DFT results

We ran r2SCAN+rVV10 on melt-quenched amorphous Ge$_{0.1}$Sb$_{0.37}$Te$_{0.53}$ (remark: a learned potential made the glass) and found that its density (d) is 5.812 g/cc, its Young's modulus is 23.319 GPa, its mean coordination number is 2.757, its average nearest-neighbor bond length is 2.855 Å and its formation energy E$_f$ is 0.025 eV per atom.

When melt-quenched amorphous silicon barium oxynitride (Ba/(Si+Ba) = 0.05, N/(N+O) = 0.19) is calculated with r2SCAN+rVV10 (remark: a learned potential made the glass), the mass per unit volume is 2.58 g/cc.

We ran r²SCAN on a-Fe$_{0.57}$Co$_{0.3}$Ta$_{0.13}$ (remark: a learned potential made the glass; some cells are partly ordered) and found that its mass per unit volume is 9.73 g/cc.

When melt-quenched amorphous Ge$_{0.05}$Te$_{0.75}$Se$_{0.2}$ is calculated with r2SCAN+rVV10 (remark: a learned potential made the glass), the mass per unit volume is 5.44 g/cc.